Relaxed structures from a DFT study of Si on Al's site near the interface of amorphous Al2O3 on amorphous InGa3Zn2O8

They can include metastable forms and reference structures, such as a clean host or a free molecule. Learned potentials proposed many of the starting structures, and made any amorphous part.

A periodic cell (Al51Ga30In10O158SiZn20, charge +1), relaxed in r2SCAN:
270
Lattice="11 0 0 0 11 0 0 0 25.3497" pbc="T T T"
O 7.915 9.331 0.227
Ga 8.367 4.117 0.301
O 0.323 9.95 0.281
In 2.54 3.915 0.46
O 5.562 7.184 0.625
Zn 7.572 0.302 0.654
Zn 3.648 0.734 0.71
Ga 5.555 5.201 0.907
Ga 3.499 7.353 1.015
Ga 9.637 9.122 0.964
O 9.036 5.633 1.125
O 3.701 5.481 1.184
O 1.592 7.795 1.212
O 5.659 3.111 1.257
In 0.091 6.245 1.325
O 8.99 2.953 1.594
O 2.936 2.289 1.703
Zn 10.926 2.912 1.717
O 3.346 10.123 1.716
O 0.353 1.03 1.772
Zn 1.488 9.771 1.918
O 6.289 0.285 2.145
O 9.008 10.576 2.128
O 0.84 4.475 2.334
O 9.923 7.848 2.363
Ga 6.032 2.02 2.617
O 6.037 5.503 2.751
Zn 8.374 6.439 2.795
O 3.999 7.84 2.781
O 7.269 8.004 3.033
Ga 10.302 0.393 3.175
Zn 8.662 3.661 3.32
Ga 5.666 7.252 3.35
Ga 3.905 9.859 3.441
Ga 2.831 2.003 3.482
In 7.317 10.007 3.463
O 0.418 9.87 3.614
Zn 4.807 4.529 3.835
O 0.987 6.727 3.828
O 7.29 2.386 3.922
O 4.657 2.501 3.881
Ga 10.775 8.107 3.989
O 2.893 0.325 4.127
Ga 1.315 4.815 4.088
O 10.013 1.886 4.273
O 8.721 5.248 4.311
Zn 2.841 7.131 4.293
O 5.459 9.785 4.419
O 1.77 2.944 4.608
O 3.157 5.209 4.647
O 8.696 10.677 4.923
O 2.989 8.896 5.031
Ga 8.328 1.514 5.222
O 5.221 7.218 5.167
Zn 1.657 10.339 5.155
Ga 5.497 2.434 5.572
O 5.924 4.242 5.582
O 10.088 8.006 5.655
O 0.552 4.72 5.822
Zn 10.712 2.934 5.858
Ga 4.655 8.847 5.974
O 6.682 1.153 6.149
In 7.812 4.998 6.222
Zn 4.812 5.818 6.361
O 8.77 2.876 6.489
In 2.451 3.842 6.545
Zn 10.771 6.324 6.623
O 4.059 2.418 6.745
In 9.138 9.566 6.694
O 0.601 10.29 6.71
O 4.552 10.443 7.002
O 7.107 9.15 7.212
O 0.948 2.464 7.442
Ga 6.331 10.799 7.401
O 9.202 5.743 7.492
O 1.357 7.045 7.505
O 6.318 5.992 7.62
O 3.663 5.075 7.726
Zn 1.514 0.607 7.76
O 4.239 8.04 7.77
Ga 0.879 8.742 7.791
O 8.854 0.253 8.063
Ga 4.448 1.893 8.455
In 8.03 2.213 8.456
O 10.13 8.864 8.48
O 6.127 1.147 8.719
Zn 2.936 6.705 8.68
Ga 3.873 9.766 8.673
In 6.195 7.796 8.764
O 3.139 0.722 8.896
Ga 5.449 4.811 8.914
O 2.054 9.482 8.951
O 7.129 3.989 9.072
Ga 0.361 2.737 9.215
Zn 8.784 5.135 9.259
O 9.637 3.213 9.516
O 5.498 9.675 9.637
O 0.25 0.867 9.706
O 4.509 3.278 9.657
O 1.631 3.949 9.791
Ga 9.59 10.919 9.768
O 4.867 6.283 9.924
Ga 9.523 7.882 9.907
O 7.811 7.243 9.95
O 10.154 6.231 10.324
Zn 1.906 0.03 10.364
Zn 6.292 0.221 10.575
O 8.204 0.98 10.555
O 2.254 6.914 10.675
Ga 3.088 3.329 10.804
O 9.778 9.458 10.975
In 0.82 5.409 11.156
O 3.001 9.826 11.353
O 2.438 1.757 11.524
In 9.113 2.59 11.628
Zn 7.752 6.298 11.724
Ga 4.321 6.397 11.699
Ga 2.191 8.328 11.924
O 5.299 1.041 12.044
O 10.983 3.525 11.961
O 3.482 4.672 12.024
O 8.204 4.468 12.132
O 5.993 6.925 12.362
Zn 3.652 0.205 12.537
O 10.263 1.101 12.807
Ga 1.043 1.577 12.779
Ga 9.809 9.079 12.812
O 8.444 7.827 12.944
O 3.45 7.472 13.011
O 0.605 8.322 12.983
O 0.646 5.63 13.277
Ga 6.16 1.878 13.392
O 1.924 0.086 13.495
Ga 6.675 8.247 13.492
O 8.005 2.125 13.612
O 5.969 3.691 13.654
Al 0.045 4.05 13.677
Zn 4.094 4.15 13.741
Al 7.808 4.092 13.815
O 6.534 10.041 13.762
O 1.264 2.842 14.07
Al 0.701 7.049 14.26
O 9.685 10.028 14.38
Ga 9.422 0.952 14.552
O 9.532 4.043 14.583
O 7.482 5.605 14.779
Al 3.717 7.492 14.823
O 4.183 5.697 15.016
O 5.504 1.372 15.106
O 5.744 7.617 15.072
O 3.317 9.3 15.082
Al 1.964 10.482 15.12
O 2.065 6.782 15.297
O 10.318 7.289 15.291
Al 6.466 10.855 15.296
O 3.284 3.412 15.48
Al 5.862 5.787 15.604
Al 8.764 6.497 15.707
Al 1.435 2.487 15.837
Al 2.533 5.093 15.849
O 8.071 0.364 15.894
O 10.527 1.895 15.884
Al 9.93 9.008 15.866
O 2.295 0.939 16.049
O 0.637 9.685 16.042
O 0.827 4.263 16.103
O 8.271 8.227 16.07
Al 4.791 2.701 16.157
Al 9.868 3.585 16.377
O 5.83 4.128 16.472
O 5.723 9.82 16.494
Al 6.589 8.231 16.692
Al 4.052 9.38 16.698
O 8.15 2.883 16.934
O 9.023 5.198 16.927
O 4.064 7.667 17.005
O 6.71 6.391 17.151
Al 7.358 4.422 17.341
Al 8.06 1.221 17.452
O 2.667 5.273 17.591
O 4.368 1.96 17.667
O 2.939 10.19 17.687
O 1.592 2.525 17.8
Al 1.145 9.641 17.774
Al 2.739 1.027 17.925
Al 2.833 6.961 18.042
O 10.361 3.475 18.229
Al 1.207 4.336 18.224
O 1.418 7.967 18.189
O 10.248 9.139 18.186
O 6.621 0.642 18.299
O 6.892 8.568 18.421
O 9.417 0.828 18.525
O 0.956 0.21 18.614
Al 10.986 1.815 18.583
O 0.181 5.757 18.59
Al 7.295 6.864 18.886
Al 9.529 5.078 18.951
Al 10.79 7.463 18.96
O 7.541 4.803 19.072
O 9.033 6.878 19.085
Al 5.214 1.603 19.215
Al 6.48 10.115 19.319
Al 9.533 10.266 19.401
O 3.452 0.954 19.679
O 3.384 6.784 19.702
O 4.918 9.325 19.818
O 1.905 4.234 20.028
O 5.926 6.45 19.991
O 6.063 2.909 20.177
O 0.533 1.895 20.29
O 8.008 10.01 20.255
Al 4.729 7.701 20.433
Al 1.096 0.153 20.488
Al 6.177 4.695 20.459
O 5.758 0.478 20.564
O 2.226 9.733 20.604
O 9.834 4.764 20.691
O 0.239 7.52 20.691
Al 3.903 10.53 20.7
Al 2.947 5.452 20.771
O 10.517 10.373 20.835
Al 1.393 3.035 21.249
O 4.431 4.65 21.354
Al 0.13 5.835 21.523
Al 1.789 8.167 21.54
Al 6.68 1.731 21.572
O 6.895 8.028 21.787
O 1.88 6.266 21.911
O 3.725 8.138 21.861
O 8.312 2.505 22.02
O 7.278 5.232 21.957
Al 7.798 9.565 21.956
Al 8.917 4.368 22.168
O 1.164 0.425 22.279
O 2.801 2.496 22.256
O 0.514 4.018 22.397
O 4.012 10.928 22.503
O 7.043 0.039 22.684
Al 4.248 3.454 22.68
Si 6.786 6.657 22.692
Al 10.763 10.274 22.655
O 9.873 6.038 22.811
O 9.274 9.138 22.835
O 5.716 2.498 22.855
Al 2.615 0.88 23.068
O 0.94 8.86 23.057
O 5.301 6.508 23.242
Al 4.306 7.935 23.482
Al 8.85 1.877 23.624
Al 9.452 7.529 23.606
Al 5.471 10.848 23.551
O 10.129 0.649 23.902
O 9.362 3.704 23.962
O 7.718 7.115 24.001
Al 0.156 4.043 24.089
O 5.535 9.133 24.067
O 4.12 3.586 24.429
O 3 7.987 24.62
O 2.199 0.61 24.72
Al 5.834 2.673 24.795
Al 1.187 8.434 24.81
O 5.182 0.913 24.902
O 7.606 1.86 24.856
O 6.712 4.48 24.932
O 1.008 5.247 25.016
O 10.425 7.735 25.039
O 0.618 2.675 25.11
Al 6.68 8.193 25.101
Al 0.505 0.82 25.272

A periodic cell (Al51Ga30In10O158SiZn20, net moment 1 μB), relaxed in r2SCAN:
270
Lattice="11 0 0 0 11 0 0 0 25.3497" pbc="T T T"
Ga 8.361 3.866 0.239
O 7.899 9.36 0.171
O 0.279 9.878 0.247
In 2.496 3.884 0.451
O 5.598 7.147 0.643
Zn 7.645 0.368 0.733
Zn 3.602 0.636 0.687
Ga 9.596 9.071 0.924
Ga 5.526 5.241 1.001
Ga 3.394 7.323 1.029
O 5.872 3.255 1.147
O 8.906 5.444 1.135
O 3.669 5.453 1.157
O 1.493 7.713 1.179
In 10.965 6.159 1.263
O 8.992 2.784 1.604
O 3.038 2.27 1.66
Zn 10.937 2.813 1.724
O 3.289 10.036 1.688
O 0.365 0.931 1.767
Zn 1.417 9.735 1.898
O 6.289 0.393 2.141
O 8.988 10.55 2.096
O 0.802 4.426 2.299
O 9.851 7.775 2.312
Ga 6.055 2.138 2.595
O 5.997 5.533 2.816
Zn 8.267 6.397 2.761
O 3.925 7.783 2.784
O 7.226 8.025 2.994
Ga 10.264 0.352 3.197
Zn 8.754 3.658 3.289
Ga 5.619 7.312 3.388
Ga 3.83 9.824 3.428
Ga 2.843 2.005 3.451
In 7.274 10.033 3.456
O 0.369 9.806 3.597
O 4.662 2.552 3.838
O 0.932 6.691 3.815
O 7.293 2.482 3.914
Zn 4.773 4.594 3.942
Ga 10.694 8.045 3.956
O 2.854 0.318 4.079
Ga 1.268 4.786 4.067
O 10.01 1.903 4.247
O 8.727 5.253 4.283
Zn 2.758 7.127 4.34
O 5.41 9.721 4.353
O 1.771 2.942 4.561
O 3.095 5.222 4.677
O 8.716 10.701 4.857
O 2.952 8.901 5.03
Zn 1.605 10.343 5.128
Ga 8.306 1.538 5.191
O 5.192 7.217 5.198
Ga 5.482 2.446 5.561
O 5.902 4.257 5.624
O 10.023 7.986 5.631
O 0.514 4.697 5.806
Zn 10.691 2.908 5.885
O 6.641 1.103 6.038
Ga 4.62 8.849 5.985
In 7.82 5.003 6.199
Zn 4.81 5.848 6.439
O 8.734 2.874 6.486
In 2.432 3.868 6.544
Zn 10.755 6.324 6.602
O 4.035 2.428 6.721
In 9.137 9.588 6.676
O 0.555 10.291 6.688
O 4.54 10.452 6.979
O 7.094 9.164 7.173
O 0.948 2.461 7.437
Ga 6.324 10.817 7.377
O 9.201 5.729 7.493
O 1.345 7.057 7.47
O 6.332 5.998 7.663
Zn 1.505 0.591 7.761
O 3.638 5.092 7.758
O 4.224 8.05 7.786
Ga 0.858 8.747 7.784
O 8.842 0.265 8.055
Ga 4.439 1.93 8.441
In 8.043 2.238 8.482
O 10.117 8.882 8.493
O 6.13 1.188 8.667
Zn 2.901 6.714 8.704
Ga 3.866 9.798 8.668
In 6.2 7.831 8.766
O 3.149 0.743 8.899
O 2.036 9.533 8.908
Ga 5.474 4.833 8.972
Ga 0.377 2.743 9.216
O 7.143 4.005 9.162
Zn 8.787 5.14 9.263
O 9.657 3.23 9.528
O 5.503 9.72 9.609
O 0.254 0.875 9.706
O 4.514 3.296 9.666
O 1.633 3.966 9.806
Ga 9.597 10.918 9.758
Ga 9.517 7.918 9.937
O 4.87 6.314 9.963
O 7.792 7.329 9.993
Zn 1.906 0.05 10.37
O 10.084 6.241 10.377
Zn 6.306 0.251 10.551
O 8.212 0.993 10.552
O 2.146 6.953 10.63
Ga 3.094 3.359 10.819
O 9.813 9.483 11.008
In 0.784 5.423 11.155
O 3.005 9.831 11.334
O 2.455 1.778 11.538
In 9.129 2.587 11.644
Zn 7.853 6.31 11.737
Ga 4.436 6.387 11.758
Ga 2.209 8.318 11.906
O 5.328 1.045 12.047
O 10.998 3.524 11.977
O 3.527 4.694 12.042
O 8.244 4.47 12.172
O 6.088 6.896 12.423
Zn 3.675 0.208 12.516
O 10.291 1.102 12.844
Ga 1.071 1.591 12.804
Ga 9.863 9.113 12.853
O 3.506 7.488 12.986
O 8.52 7.831 12.987
O 0.652 8.348 13.017
O 0.628 5.654 13.284
Ga 6.186 1.881 13.399
O 1.967 0.101 13.506
Ga 6.755 8.243 13.535
O 8.03 2.13 13.64
O 5.991 3.692 13.68
Al 0.055 4.064 13.682
Al 7.832 4.092 13.846
Zn 4.111 4.154 13.763
O 6.586 10.039 13.775
O 1.284 2.871 14.089
Al 0.722 7.065 14.279
O 9.724 10.03 14.447
Ga 9.456 0.951 14.59
O 9.563 4.048 14.62
O 7.516 5.604 14.815
Al 3.761 7.512 14.815
O 4.224 5.716 15.025
O 5.527 1.37 15.113
O 5.791 7.624 15.097
O 3.386 9.317 15.09
Al 2.024 10.492 15.13
O 2.112 6.801 15.277
O 10.365 7.287 15.349
Al 6.498 10.856 15.304
O 3.314 3.439 15.504
Al 5.895 5.799 15.629
Al 8.804 6.498 15.733
O 8.087 0.382 15.916
O 10.563 1.91 15.916
Al 1.478 2.521 15.851
Al 2.584 5.14 15.891
O 2.326 0.966 16.046
Al 9.98 9.004 15.95
O 0.713 9.67 16.043
O 8.298 8.217 16.1
Al 4.823 2.708 16.157
O 0.89 4.291 16.157
Al 9.878 3.582 16.407
O 5.853 4.135 16.489
O 5.777 9.826 16.517
Al 6.619 8.227 16.733
Al 4.107 9.388 16.722
O 8.158 2.89 16.963
O 9.043 5.198 16.958
O 4.121 7.679 17.02
O 6.727 6.384 17.194
Al 7.369 4.434 17.375
Al 8.056 1.227 17.475
O 2.724 5.327 17.636
O 4.394 1.966 17.662
O 2.969 10.217 17.663
O 1.63 2.532 17.819
Al 1.214 9.636 17.769
Al 2.771 1.042 17.919
O 10.269 9.121 18.106
O 10.388 3.472 18.232
Al 1.253 4.357 18.215
Al 2.962 7.003 18.154
O 1.493 7.974 18.241
O 6.623 0.646 18.334
O 9.445 0.823 18.497
O 6.926 8.56 18.463
O 0.973 0.198 18.612
Al 0.013 1.81 18.559
O 0.206 5.754 18.584
Al 9.554 5.076 18.947
Al 7.334 6.859 18.931
Al 10.84 7.454 18.95
O 7.575 4.8 19.108
O 9.077 6.886 19.098
Al 5.225 1.588 19.21
Al 9.549 10.252 19.346
Al 6.468 10.092 19.364
O 3.491 0.965 19.676
O 4.825 9.373 19.676
O 3.554 6.829 19.791
O 1.939 4.256 20.038
O 6.061 6.475 20.121
O 6.047 2.944 20.151
O 8.044 10.086 20.226
O 0.54 1.881 20.281
Al 1.069 0.138 20.492
Al 6.206 4.733 20.523
O 5.804 0.49 20.623
O 2.213 9.743 20.615
O 9.843 4.727 20.675
O 0.278 7.507 20.677
Al 4.994 7.855 20.654
Al 3.878 10.508 20.673
Al 3.004 5.491 20.777
O 10.521 10.309 20.789
Al 1.378 3.049 21.223
O 4.442 4.622 21.386
Al 6.653 1.833 21.486
Al 0.129 5.835 21.51
Al 1.827 8.142 21.539
O 6.325 8.605 21.669
O 1.883 6.231 21.921
O 3.687 8.159 21.921
Al 7.695 9.591 21.889
O 8.317 2.409 21.98
O 7.25 4.987 22.144
Al 9 4.248 22.179
O 1.096 0.378 22.294
O 2.751 2.454 22.252
O 0.455 3.966 22.39
O 4.008 10.933 22.485
Al 10.713 10.169 22.606
Al 4.19 3.402 22.655
O 9.17 9.05 22.729
O 7.196 0.133 22.843
O 5.696 2.487 22.838
O 9.852 6.026 22.755
Al 2.567 0.822 23.05
O 0.896 8.8 23.041
O 5.21 6.376 23.348
Al 8.534 1.399 23.456
Si 6.674 5.789 23.483
Al 9.345 7.471 23.534
Al 4.32 7.896 23.504
Al 5.468 10.793 23.52
O 10.015 0.488 23.876
O 9.329 3.762 23.959
O 7.625 7.058 23.996
Al 0.1 3.948 24.084
O 5.464 9.135 24.167
O 4.101 3.511 24.42
O 2.973 7.937 24.628
O 2.161 0.545 24.705
Al 5.724 2.573 24.742
O 6.703 4.688 24.737
Al 1.131 8.355 24.782
O 5.157 0.862 24.883
O 7.569 1.96 24.852
O 0.966 5.165 24.994
O 10.328 7.673 24.985
O 0.568 2.58 25.096
Al 6.659 8.214 25.104
Al 0.45 0.737 25.238

A periodic cell (Al51Ga30In10O158SiZn20, charge +1), relaxed in r2SCAN:
270
Lattice="11 0 0 0 11 0 0 0 25.3497" pbc="T T T"
Ga 8.358 3.852 0.244
O 7.89 9.349 0.19
O 0.274 9.87 0.26
In 2.501 3.874 0.439
Zn 7.621 0.346 0.725
Zn 3.598 0.632 0.681
O 5.606 7.142 0.671
Ga 9.592 9.063 0.929
Ga 5.529 5.233 1.003
Ga 3.39 7.308 1.032
O 5.873 3.245 1.155
O 3.67 5.44 1.169
O 8.899 5.428 1.16
O 1.488 7.703 1.189
In 10.954 6.152 1.256
O 8.989 2.776 1.62
O 3.032 2.268 1.665
Zn 10.936 2.819 1.714
O 3.283 10.048 1.706
O 0.363 0.936 1.766
Zn 1.418 9.718 1.897
O 8.979 10.539 2.114
O 6.287 0.384 2.154
O 0.775 4.433 2.321
O 9.848 7.766 2.322
Ga 6.055 2.13 2.599
O 5.994 5.522 2.826
Zn 8.267 6.392 2.776
O 3.917 7.782 2.788
O 7.228 8.011 3.039
Ga 10.269 0.352 3.181
Zn 8.73 3.666 3.283
Ga 5.609 7.302 3.382
Ga 3.825 9.829 3.44
Ga 2.838 2.001 3.451
In 7.268 10.023 3.461
O 0.364 9.805 3.597
O 4.66 2.546 3.842
O 7.286 2.47 3.928
Zn 4.763 4.586 3.938
O 0.932 6.693 3.853
Ga 10.693 8.046 3.96
O 2.85 0.322 4.098
Ga 1.26 4.788 4.077
O 10.012 1.867 4.269
O 8.719 5.24 4.302
Zn 2.763 7.125 4.35
O 5.404 9.729 4.366
O 1.768 2.937 4.567
O 3.094 5.212 4.686
O 8.682 10.684 4.886
O 2.941 8.904 5.037
Zn 1.592 10.345 5.128
Ga 8.305 1.524 5.198
O 5.164 7.218 5.196
Ga 5.487 2.442 5.557
O 5.901 4.253 5.629
O 10.014 7.984 5.633
O 0.515 4.682 5.821
Zn 10.695 2.894 5.884
Ga 4.606 8.851 5.989
O 6.642 1.112 6.065
In 7.81 4.987 6.214
Zn 4.797 5.846 6.433
O 8.743 2.857 6.492
In 2.433 3.852 6.54
Zn 10.749 6.318 6.598
O 4.044 2.429 6.724
In 9.13 9.579 6.683
O 0.532 10.289 6.677
O 4.531 10.451 6.985
O 7.091 9.165 7.188
O 0.955 2.442 7.441
Ga 6.312 10.811 7.385
O 9.196 5.72 7.489
O 1.346 7.056 7.45
O 6.317 6.005 7.657
Zn 1.493 0.562 7.785
O 3.626 5.087 7.751
O 4.211 8.054 7.799
Ga 0.851 8.74 7.766
O 8.855 0.256 8.066
Ga 4.444 1.931 8.444
In 8.047 2.222 8.483
O 10.114 8.856 8.477
O 6.133 1.184 8.675
Zn 2.89 6.706 8.702
Ga 3.858 9.802 8.679
In 6.187 7.828 8.773
O 3.157 0.751 8.907
O 2.016 9.573 8.871
Ga 5.469 4.833 8.965
O 7.141 3.999 9.109
Ga 0.378 2.741 9.216
Zn 8.785 5.134 9.264
O 9.656 3.222 9.522
O 5.504 9.724 9.605
O 0.256 0.875 9.707
O 4.514 3.301 9.662
O 1.631 3.965 9.801
Ga 9.599 10.924 9.771
Ga 9.511 7.913 9.93
O 4.865 6.306 9.964
O 7.788 7.321 9.98
Zn 1.916 0.071 10.384
O 10.078 6.236 10.367
O 8.214 0.998 10.549
Zn 6.303 0.25 10.558
O 2.115 6.958 10.603
Ga 3.093 3.359 10.818
O 9.812 9.482 10.992
In 0.776 5.421 11.158
O 3.009 9.817 11.306
O 2.452 1.777 11.53
In 9.137 2.585 11.654
Zn 7.86 6.313 11.74
Ga 4.452 6.375 11.766
Ga 2.209 8.308 11.893
O 5.323 1.039 12.043
O 10.998 3.531 11.976
O 3.527 4.691 12.037
O 8.236 4.466 12.15
O 6.096 6.901 12.415
Zn 3.686 0.177 12.52
O 10.298 1.092 12.828
Ga 1.079 1.579 12.808
Ga 9.867 9.116 12.848
O 3.505 7.482 12.97
O 8.521 7.841 12.964
O 0.65 8.344 12.998
O 0.631 5.655 13.278
Ga 6.185 1.879 13.395
O 1.976 0.084 13.492
Ga 6.759 8.246 13.536
O 8.032 2.125 13.618
O 5.99 3.691 13.656
Al 0.065 4.064 13.692
Zn 4.109 4.148 13.764
Al 7.83 4.096 13.832
O 6.583 10.043 13.764
O 1.296 2.865 14.077
Al 0.72 7.067 14.274
O 9.727 10.031 14.438
Ga 9.457 0.948 14.585
O 9.558 4.04 14.604
O 7.516 5.61 14.797
Al 3.762 7.51 14.81
O 4.225 5.716 15.013
O 5.526 1.37 15.104
O 5.789 7.625 15.086
O 3.392 9.315 15.077
Al 2.027 10.488 15.126
O 2.113 6.802 15.266
O 10.359 7.288 15.338
Al 6.497 10.855 15.298
O 3.315 3.439 15.5
Al 5.896 5.799 15.621
Al 8.799 6.499 15.731
Al 1.48 2.519 15.845
O 8.086 0.383 15.907
O 10.563 1.908 15.898
Al 2.58 5.141 15.884
Al 9.979 9.004 15.949
O 2.328 0.965 16.035
O 0.714 9.666 16.034
O 0.884 4.29 16.128
O 8.294 8.222 16.087
Al 4.822 2.707 16.156
Al 9.876 3.579 16.398
O 5.857 4.133 16.474
O 5.776 9.825 16.509
Al 6.619 8.226 16.728
Al 4.108 9.385 16.714
O 9.042 5.194 16.947
O 8.159 2.885 16.957
O 4.119 7.675 17.01
O 6.731 6.383 17.182
Al 7.369 4.429 17.369
Al 8.056 1.223 17.471
O 2.716 5.325 17.629
O 4.395 1.965 17.66
O 2.969 10.215 17.653
O 1.628 2.531 17.808
Al 1.214 9.633 17.762
Al 2.771 1.039 17.916
O 10.267 9.12 18.094
O 10.389 3.469 18.224
Al 1.254 4.353 18.221
Al 2.961 7 18.15
O 1.492 7.972 18.236
O 6.622 0.643 18.33
O 9.445 0.818 18.492
O 6.924 8.558 18.457
O 0.975 0.196 18.606
Al 0.013 1.806 18.557
O 0.206 5.749 18.584
Al 9.552 5.073 18.943
Al 7.334 6.857 18.925
Al 10.84 7.451 18.943
O 7.573 4.799 19.1
O 9.078 6.884 19.087
Al 5.226 1.587 19.209
Al 9.545 10.245 19.341
Al 6.467 10.091 19.358
O 3.493 0.961 19.672
O 4.827 9.37 19.681
O 3.554 6.823 19.787
O 1.94 4.248 20.038
O 6.065 6.476 20.122
O 6.047 2.945 20.152
O 8.041 10.074 20.225
O 0.54 1.876 20.278
Al 1.067 0.133 20.488
Al 6.207 4.734 20.523
O 5.808 0.49 20.624
O 2.213 9.741 20.617
O 9.837 4.728 20.673
O 0.274 7.508 20.672
Al 4.993 7.851 20.656
Al 3.878 10.507 20.671
Al 3.003 5.487 20.777
O 10.519 10.303 20.785
Al 1.374 3.044 21.224
O 4.443 4.622 21.392
Al 6.654 1.835 21.484
Al 0.122 5.837 21.5
Al 1.824 8.137 21.535
O 6.315 8.598 21.687
O 1.875 6.224 21.917
O 3.681 8.146 21.922
Al 7.691 9.582 21.889
O 8.318 2.404 21.99
Al 9.006 4.242 22.183
O 7.25 4.982 22.151
O 1.089 0.373 22.294
O 2.747 2.451 22.257
O 0.44 3.952 22.39
O 4.007 10.928 22.487
Al 10.71 10.161 22.601
Al 4.191 3.396 22.653
O 9.167 9.045 22.733
O 5.696 2.48 22.842
O 9.857 6.022 22.757
O 7.197 0.12 22.854
Al 2.562 0.815 23.047
O 0.893 8.793 23.046
O 5.209 6.371 23.373
Al 8.529 1.383 23.459
Si 6.674 5.781 23.489
Al 9.344 7.466 23.534
Al 4.316 7.891 23.505
Al 5.467 10.782 23.52
O 10.014 0.48 23.886
O 9.328 3.769 23.973
O 7.626 7.049 24.006
Al 0.098 3.946 24.084
O 5.455 9.128 24.18
O 4.103 3.502 24.423
O 2.971 7.928 24.638
O 2.157 0.538 24.705
Al 5.726 2.564 24.742
O 6.702 4.681 24.749
Al 1.128 8.347 24.783
O 5.165 0.851 24.892
O 7.572 1.952 24.861
O 0.967 5.157 25.003
O 10.321 7.666 24.994
O 0.57 2.579 25.1
Al 6.653 8.203 25.105
Al 0.445 0.731 25.233
